First-principles data

| Crystal | Symmetry | Case | observed | Method | Remark | Result |
|---|---|---|---|---|---|---|
| FeNi2Bi | P-1 | - | - | r2SCAN+rVV10 | - | average volume per atom 17 A^3/atom |
| NaHgBi | Pnma | - | - | r2SCAN+rVV10 | - | net magnetization 0.0 μB per atom |
| Cu15Fe3Sc16Ti2O37N2 | P-62m | - | - | r2SCAN+U, by a search for non-collinear orders | - | net moment μ_net with unconstrained spin directions 0.00 μB per formula unit |
| BaZnSbTe4 | C2 | - | - | r2SCAN | - | average volume per atom 37 A^3/atom |
| In2Ti2VS6 | P-31m | (0001) surface | - | r2SCAN | - | surface energy 0.0 J/m² |
| Ho2Fe2Ge2N | C2/m | - | - | r2SCAN | - | heat of formation -0.8 eV atom⁻¹ |
| calcium ferrite-type MgAl2O4 | - | - | MgAl2O4 (Fd-3m): cohesive energy = 6.101 eV per atom | diffusion Monte Carlo on cohesion (with LDA's fixed nodes) | - | E_coh (DMC) 6.00 eV atom⁻¹ |
| Sr5CoP4 | P2_1 | - | - | r2SCAN | - | average volume per atom 29 A^3/atom |
| L10 NiPd | P4/mmm | (101)-oriented surface | - | PBEsol | - | work function φ 5.2 eV |
| MgGaAlSnAs4 | I-4 | - | - | HSE06, with r2SCAN's spin-orbit correction | - | computed band gap Eg in the photovoltaic cell 1.26 eV |
| LaGaHf2O6 | Pmc2_1 | - | - | r2SCAN | - | crystallographic density Dx 8.06 g/cm³; formation energy ΔEcp relative to the most competing phases 143 meV atom⁻¹; cohesion energy 6.94 eV atom⁻¹ |
| TiTaFe4Ge2 | P4/mmm | - | - | r2SCAN | - | crystallographic density Dx 9.81 g/cm³; formation energy ΔEcp relative to the most competing phases 118 meV atom⁻¹; cohesion energy 5.07 eV atom⁻¹; Fermi-level density of states 0.41 per eV per atom |
| Mn4Ir2AlB2 | Cmmm | - | - | r2SCAN | - | maximum magnetic moment on an individual atom 3.52 Bohr magnetons; Js 0.00 T; absolute DOS spin polarization at EF 0.00 %; energy of the lowest non-ferromagnetic order relative to the ferromagnetic state -39 meV per magnetic atom |
| InZr2SiN5 | P4/ncc | - | - | r2SCAN | - | heat of formation -1.1 eV atom⁻¹ |
| GaGe3N5 | P6_3/m | - | - | r2SCAN | - | net magnetization 0.0 μB per atom |
| Al2Sn3N4 | P-3m1 | - | - | r2SCAN+rVV10 | the magnetic order is undecided | net magnetization 0.0 μB per atom |